{"compound": "YAg₃O", "space_group": "P4/nmm, tetragonal", "method": "r²SCAN", "E_f [eV atom⁻¹]": -1.27}
{"compound": "MnFeCo₃", "space_group": "Cm, monoclinic", "method": "r²SCAN", "E_f [eV atom⁻¹]": -0.12}
{"compound": "RbNa₄Br₅", "space_group": "I4̄, tetragonal", "method": "r²SCAN+rVV10", "E_f [eV atom⁻¹]": -1.70}
{"compound": "Rb₂PdCr₉S₁₆", "space_group": "P1̄, triclinic", "method": "r²SCAN", "E_f [eV atom⁻¹]": -1.07}
{"compound": "Tl₄ZrO₄", "space_group": "C2/m, monoclinic", "method": "r²SCAN+rVV10", "E_f [eV atom⁻¹]": -1.70}
{"compound": "Ca₃Ge₂O₄Te₃", "space_group": "R3m, rhombohedral", "method": "r²SCAN+rVV10", "E_f [eV atom⁻¹]": -1.94}
{"compound": "lithium metaarsenate", "space_group": "R3c, rhombohedral", "method": "r²SCANh", "E_f [eV atom⁻¹]": -1.57}
{"compound": "Cs₅Co₂O₇", "space_group": "Cmce, orthorhombic", "method": "HSE06", "E_f [eV atom⁻¹]": -1.19}
{"compound": "LiBaP₇", "space_group": "Ama2, orthorhombic", "method": "r²SCAN", "E_f [eV atom⁻¹]": -0.52}
{"compound": "MnNi₂Be₂", "space_group": "P4/mmm, tetragonal", "method": "r²SCAN", "E_f [eV atom⁻¹]": -0.34}
{"compound": "NbVN", "space_group": "P4/nmm, tetragonal", "system": "ISPIN = 1", "method": "r²SCAN", "E_f [eV atom⁻¹]": -1.00}
{"compound": "CaIBr", "space_group": "F-43m", "method": "r²SCAN+rVV10", "E_f [eV atom⁻¹]": -2.06}
{"compound": "V₂O₃(OH)", "space_group": "Pm, monoclinic", "method": "r²SCAN+U+rVV10", "E_f [eV atom⁻¹]": -2.20}
{"compound": "α-caesium chloride", "method": "PBE", "E_f [eV atom⁻¹]": -1.96, "experiment": "formation enthalpy = -443.04 kJ/mol (298 K)"}
{"compound": "CuScS₂", "space_group": "Pnma, orthorhombic", "method": "r²SCAN", "E_f [eV atom⁻¹]": -1.48}
{"compound": "Au(AsF₆)F₂", "space_group": "P1̄, triclinic", "method": "r²SCAN+D4", "E_f [eV atom⁻¹]": -1.77}
{"compound": "RbBi2F7", "space_group": "C2", "method": "r²SCAN", "E_f [eV atom⁻¹]": -2.68}
{"compound": "Hf₄Rh₅Sn₄", "space_group": "P4̄3m, cubic", "method": "r²SCAN", "E_f [eV atom⁻¹]": -0.79}
{"compound": "BeBr2", "space_group": "Pca21", "method": "HSE06+D3", "E_f [eV atom⁻¹]": -0.91, "experiment": "BeBr2 (Ibam): formation enthalpy = -369.9 kJ/mol (298 K)"}
{"compound": "Sc2NbNi2C5", "space_group": "I4/mmm", "method": "r²SCAN", "E_f [eV atom⁻¹]": -0.42}
{"compound": "3.65 Å phase (MgSi(OH)₆)", "space_group": "P2₁, monoclinic", "method": "r²SCAN", "E_f [eV atom⁻¹]": -1.75}
{"compound": "CaCd₂P₂", "space_group": "P3̄m1, trigonal", "method": "BEEF-vdW", "E_f [eV atom⁻¹]": -0.59}
{"compound": "CsRh₄Zn₂Si₂", "space_group": "P4/mmm, tetragonal", "method": "r²SCAN", "E_f [eV atom⁻¹]": -0.45}
{"compound": "La2Sc2Pd9Al6", "space_group": "R-3m", "method": "PBE", "E_f [eV atom⁻¹]": -0.83}